DFT results

PBEsol gives CsRbGe2I6 (Pm) an average volume per atom of 41.8 Å³ per atom.
PET-OMat-S (machine-learned potential) gives VAu₇ (Fm3̄m) a Voigt–Reuss–Hill shear modulus of 16.26 GPa, a Hill-averaged Young's modulus of 46.85 GPa, an elastic tensor component C11 of 144.4 GPa, an elastic tensor component C12 of 125.0 GPa, an elastic tensor component C44 of 22.94 GPa and a Poisson's ratio from the Hill-averaged bulk and shear moduli of 0.441.
mBJ predicts that SnGe₂O₆ (C222) (keeping the Ti₂SnO₆ lattice) has a computed E_gap of 3.32 eV.
PBE gives Cu₂PBr (R3m) a cell parameter a of 3.642 Å, a lattice constant c of 21.08 Å, a calculated density of 4.896 g/cm^3 and a mean NN distance of 2.281 Å.
In experiments on unstrained ZrCo6Ge6 (P6/mmm), a = 5.061, c = 7.808 Å (single crystal, X-ray diffraction) and the density is 8.45 g/cm³. LDA gives ZrCo₆Ge₆ (P6/mmm) (+0.8% (112̄0) biaxial strain) a cell parameter a of 4.972 Å, a lattice constant c of 7.674 Å, a calculated density of 8.962 g/cm^3, a mean NN distance of 2.419 Å, a minimum first-shell coordination distance d_min of Co of 2.389 Å and a longest Co–X distance (X = first-shell neighbor) of 2.579 Å.
PBE predicts that MgB₂TiO₆ (R3̄) has a formation energy of -2.69 eV per atom.
AM05 gives NaHgSc2Te4 (P4/mmm) a formation energy of -0.83 eV per atom.
PET-OMat-S (machine-learned potential) gives NiMo₂ (Fm3̄m) an average volume per atom of 15.8 Å³ per atom.
r2SCAN gives GaPt₇ (Fm3̄m) a mean density of states in a window of roughly ±0.2 eV centred on EF of 1.072 states/eV per atom.
PBEsol gives Zn₆S₃SeTe₂ (P3m1) a computed minimum direct band gap of 0.322 eV.
CHGNet 0.3.0 (machine-learned potential) gives InNbO₄ (indium niobate) (Cmmm) (+1% (001) biaxial strain) an elastic strain energy of 1.920 meV per atom and a direction-averaged in-plane stress σip (positive for tension) of 2.341 GPa.
r2SCAN gives Mg₂ZnO₃ (P3̄m1) (uniaxial strain ∥ [0001]: -3.6%, transverse dimensions constant) a lowest ω_opt(Γ) (< 0 if imaginary) of 162.7 cm-1, an average electronic part of the relative permittivity of 3.420, an isotropically averaged refractive index n(λ → ∞) of 1.849 and a birefringence (ne − no) of -0.035.